DFT results

crystal & symmetry & system & theory & N(E) within ~0.4 eV of E_F [states/eV per atom] \\
\hline
GaPtSc₄Zn₂ & R3̄m & neutral Sc antisite on the Zn site, periodic cell with 32 atoms & r2SCAN & 0.670 \\